Computed values

* Ba2AgInO4 (space group P4/mmm), (110) face: r2SCAN surface energy σ 0.8 J m⁻²
* Ti8ON7 (space group Fm-3m): r2SCAN ρ_calc 5.41 g/cm³, cohesive energy Ec 6.66 eV atom⁻¹, N(EF) 0.391 per eV per atom
* CsTlF4 (space group Pbcm): r2SCAN volume per atom 20 Å3/atom
* ordered In0.75Ga0.25Sb (space group P-43m), (331) face: r2SCAN+rVV10 surface energy σ 0.7 J m⁻²
* FeSi4P4 (space group P1): the study of doping limits (r2SCAN, against HSE06's band edges) n-type pinning energy below the CBM -0.394 eV, p-type doping limit relative to the valence band maximum 0.53 eV
* Mn7As10O18Cl8 (space group P-1): r2SCAN+U+rVV10 volume per atom 17 Å3/atom
* NaBi (space group P4/mmm): r2SCAN+rVV10 volume per atom 28 Å3/atom
* Pd5Te7 (space group C2/m): r2SCAN+rVV10 net spin moment 0.0 Bohr magnetons per atom
* Gd3RuO7 (space group Cmcm), (001) face: r2SCAN+rVV10 surface energy σ 1.6 J m⁻²
* CaIn2P2 (space group P6_3/mmc): r2SCAN+rVV10 calculated electronic band gap 0.9 eV
* triclinic Mn4Al11, (103) face: r2SCAN work function Φ 4.2 eV
* Sr15MgNb8O24N8 (space group Cm): r2SCAN volume per atom 15 Å3/atom